Calculated properties

According to GGA-PBEsol, SrAgPb (P-62m) has a DOS near EF (about ±0.2 eV) of 0.434 states/eV per atom, a modulus of rigidity (Hill average) of 22.57 GPa, a VRH-averaged elastic modulus E of 57.73 GPa, an elastic stiffness constant C11 of 73.64 GPa, an elastic stiffness constant C12 of 27.86 GPa and an elastic stiffness constant C13 of 31.80 GPa.